Mn interstitial in carbon-doped oxide (SiCOH) with CH3:Si = 2:3, charge 0, mean over cells / r²SCAN (remark: the glass is a bond-switching model) / Bader charge of Mn at the highest-energy point of the migration path 0.56 e / total magnetisation at the diffusion saddle point 5 μB / Mn nearest-neighbor distance at the top of the migration barrier 1.63 Å / deformation energy of the glass at the diffusion transition state 2.02 eV